First-principles data

- Hf5C4O in Immm, #71: DFT (LDA) electronic density of states near the Fermi level (within about 0.2 eV) 0.185 states/eV per atom
- MgMnRh2 in R-3m, #166: DFT-PBEsol net spin moment 0.00 Bohr magnetons per atom
- ordered Hf0.75Ti0.25S2, 2D sheet, in-plane strain: -1.5%, biaxial: hybrid DFT (HSE06) calculated direct gap E_g,dir 1.425 eV, energy difference ΔE with respect to the unstrained lattice 5.557 meV/atom, average in-plane stress σ_2D (+ tensile, − compressive) -1.640 N/m
- Nb2WSi3C6 in P3m1, #156, uniaxial strain ∥ [1-100]: -2%: DFT-PBEsol volume 11.8 Å³ per atom
- rubidium niobate in R3m, #160, same cell size and shape as KNbO3: MACE-MPA-0 (machine-learned potential) polycrystalline shear modulus in the Voigt-Reuss-Hill approximation 38.34 GPa, Hill-averaged Young's modulus 103.7 GPa, C11 215.6 GPa, C12 82.22 GPa, C13 57.32 GPa, C33 228.9 GPa
- Sr3In2O6 in I4/mmm, #139, +0.75% isotropic strain within the (001) plane: hybrid DFT (HSE06) calculated direct gap E_g,dir 2.970 eV
- MnNi5 in P-62m, #189, -2.25% isotropic strain within the (0001) plane: DFT (r2SCAN) net spin moment 1.14 Bohr magnetons per atom
- Ba9Te2SeC9 in P-62m, #189: DFT (r2SCAN) volume 28.1 Å³ per atom
- SrZnBiF in P4/nmm, #129: hybrid DFT (HSE06) calculated direct gap E_g,dir 0.481 eV
- Ge2SiN4 in I-42d, #122: TPSS calculated E_g 2.84 eV
- ordered Si0.2Ge0.8 in R-3m, #166: PET-OMAD-S (machine-learned potential) ΔH_f 0.01 eV atom⁻¹
- sodium hexafluorotantalate in P4_2/mcm, #132, +2.25% shear, axes [001] and [110]: hybrid DFT (HSE06) calculated E_g 8.49 eV
- LaMoN3 in P2_1/m, #11, +1% isotropic strain within the (001) plane: DFT (r2SCAN) calculated direct gap E_g,dir 1.690 eV
- C6H12N2S4 in P-1, #2: rVV10 volume 10.5 Å³ per atom
- YAuZn in Pnma, #62: DFT-PBEsol volume 19.7 Å³ per atom
- Ag2Cu4Pd3Sn3 in P3m1, #156, same cell size and shape as Ag2Cu4Ni3Sn3: DFT-PBEsol mean distance to the closest neighbouring atom 2.589 angstrom, mean distance d_avg of the 14 nearest atoms from the Pd site 2.835 angstrom
- LaAu4Al3 in P4/mmm, #123: BLYP electronic density of states near the Fermi level (within about 0.2 eV) 0.540 states/eV per atom
- Ir4CuZnGa2 in P4/mmm: WC electronic density of states near the Fermi level (within about 0.2 eV) 0.623 states/eV per atom
- La3Fe2O3P2 in I4/mmm, #139: PBEsol+DMFT largest paramagnetic-state d-shell local moment at long times 0.232 μ_B, maximum short-time (τ = 0) d-shell moment 1.571 μ_B, effective mass enhancement 1.260
- Nb2RuTi3 in P6_3/mmc, #194: DFT-PBEsol B_0 174 GPa
- CsKNa2Mg4P4 in I4mm: hybrid DFT (HSE06) calculated E_g 1.92 eV
- Sr3Fe3Si2SbO14 in P321, #150, up-up-down spin configuration: PBEsol+SOC net spin moment 0.22 Bohr magnetons per atom
- Te7O6F30 in R-3, #148: DD-r2SCANH calculated direct gap E_g,dir 7.642 eV
- Hg5ZnS4Te2 in P3m1, #156, same cell size and shape as Cd5ZnS4Te2: PET-MAD-S 1.6+D3(BJ) (machine-learned potential) C44 9.94 GPa, Hill-averaged Poisson ratio 0.398, v_L (polycrystal) 3.157 km/s, speed of sound (shear waves, polycrystal) 1.299 km/s, Debye temperature from elastic constants 146.2 K